Simulation summary

| Formula | Space group | System | Functional | Remark | Result |
|---|---|---|---|---|---|
| Ga₂Al₅As₂Sb₅ | R3m | uniaxially strained by +1.2% along [0001] | r2SCAN | - | energy relative to the unstrained structure 1.343 meV atom⁻¹; σ (uniaxial, tension positive) 1.310 GPa |
| Al₄NP₂Sb | P-4m2 | +1.6% equibiaxial strain in (110), other strain components zero | MACE-MPA-0 (machine-learned potential) | - | energy relative to the unstrained structure 6.487 meV atom⁻¹; avg. in-plane stress (+ = tension) 3.262 GPa |
| ScO₂ | C2/m | uniaxially strained by +1.5% along [100] | optB88-vdW | - | energy relative to the unstrained structure 1.659 meV atom⁻¹; σ (uniaxial, tension positive) 3.571 GPa |
| CoAs₂ | P2₁/c | under uniaxial strain of +1% in the [010] direction, other dimensions fixed | PBEsol | - | energy relative to the unstrained structure 1.625 meV atom⁻¹; σ (uniaxial, tension positive) 3.426 GPa |
| Li2MgBr4 | Cmmm | +0.75% shear strain between [100] and [001] | MACE-MPA-0 (machine-learned potential) | - | energy relative to the unstrained structure 0.035 meV atom⁻¹; shear stress 0.062 GPa |
| SnHfSiGeO7 | P1 | -1.2% uniaxial strain along [001] | PBEsol | - | energy relative to the unstrained structure 0.552 meV atom⁻¹; σ (uniaxial, tension positive) -1.120 GPa |
| Cs₃K₂AgSb₂ | R-3m | under biaxial strain of -1.5% in the (0001) plane | r2SCAN | - | energy relative to the unstrained structure 2.417 meV atom⁻¹; avg. in-plane stress (+ = tension) -0.634 GPa |
| InGaB2N4 | I-42m | +1.6% biaxial strain in the (110) plane | PBEsol | - | energy relative to the unstrained structure 7.614 meV atom⁻¹; avg. in-plane stress (+ = tension) 8.403 GPa |
| ordered In₀.₅Al₀.₅P | P-4m2 | under biaxial strain of +1.5% in the (110) plane | BEEF-vdW | - | energy relative to the unstrained structure 3.337 meV atom⁻¹; avg. in-plane stress (+ = tension) 1.495 GPa |
| InAl₅As₃Sb₃ | P3m1 | -1.5% equibiaxial strain in (11-20), other strain components zero | PBEsol | - | energy relative to the unstrained structure 5.515 meV atom⁻¹; avg. in-plane stress (+ = tension) -2.263 GPa |
| CsBeBrCl₂ | Cc | uniaxially strained by -2.4% along [100] | PET-OMat-S (machine-learned potential) | doubtful: it relaxed to a cell whose proportions differ from the given one's by over 8% | energy relative to the unstrained structure 0.868 meV atom⁻¹; σ (uniaxial, tension positive) -0.351 GPa |
| Pb₆S₃SeTe₂ | C2/m | strained +5.4% in shear between [010] and [100] | r2SCAN | - | energy relative to the unstrained structure 13.28 meV atom⁻¹; shear stress 2.654 GPa |
| In₆As₅N | P31m | under biaxial strain of +1% in the (10-10) plane | BEEF-vdW | - | energy relative to the unstrained structure 1.539 meV atom⁻¹; avg. in-plane stress (+ = tension) 0.961 GPa |
| ordered Ga₀.₅Al₀.₅Te₀.₁₂₅Se₀.₈₇₅ | P3m1 | uniaxially strained by +2% along [11-20] | rVV10 | - | energy relative to the unstrained structure 2.404 meV atom⁻¹; σ (uniaxial, tension positive) 1.411 GPa |
| ordered AlP₀.₅As₀.₅ | P-4m2 | uniaxially strained by -2.4% along [001] | optPBE-vdW | - | energy relative to the unstrained structure 3.137 meV atom⁻¹; σ (uniaxial, tension positive) -1.811 GPa |
| KAsF₆ | R-3 | uniaxially strained by +3% along [0001] | PET-OMat-S (machine-learned potential) | - | energy relative to the unstrained structure 1.014 meV atom⁻¹; σ (uniaxial, tension positive) 0.659 GPa |
| Cs₂GeF₂Cl₄ | I4/mmm | under biaxial strain of +3% in the (001) plane | LDA | - | energy relative to the unstrained structure 3.064 meV atom⁻¹; avg. in-plane stress (+ = tension) 0.581 GPa |
| scheelite-type ScVO₄ | I4₁/a | under biaxial strain of +1.5% in the (001) plane | r2SCAN | - | energy relative to the unstrained structure 4.911 meV atom⁻¹; avg. in-plane stress (+ = tension) 4.873 GPa |
| cubic CsCdCl₃ | Pm-3m | under biaxial strain of +3% in the (001) plane | PBEsol+D3 | - | energy relative to the unstrained structure 9.906 meV atom⁻¹; avg. in-plane stress (+ = tension) 1.970 GPa |
| Bi₂S₃ | R-3c | uniaxially strained by +0.8% along [0001] | SevenNet-0 (machine-learned potential) | - | energy relative to the unstrained structure 0.128 meV atom⁻¹; σ (uniaxial, tension positive) 0.186 GPa |
| SiO₂ | I-42d | uniaxially strained by +1% along [110] | r2SCAN+D3(BJ) | - | energy relative to the unstrained structure 0.228 meV atom⁻¹; σ (uniaxial, tension positive) 0.500 GPa |
| tetragonal SiS₂ | I-42d | uniaxially strained by +1% along [100] | PBEsol | - | energy relative to the unstrained structure 0.212 meV atom⁻¹; σ (uniaxial, tension positive) 0.322 GPa |
| baddeleyite-type TiO₂ | P2₁/c | strained +4.5% in shear between [100] and [010] | PET-OMat-S (machine-learned potential) | - | energy relative to the unstrained structure 6.224 meV atom⁻¹; shear stress 4.452 GPa |
| Mg₂GeO₄ | Imma | uniaxially strained by +2% along [001] | r2SCAN | - | energy relative to the unstrained structure 2.378 meV atom⁻¹; σ (uniaxial, tension positive) 3.676 GPa |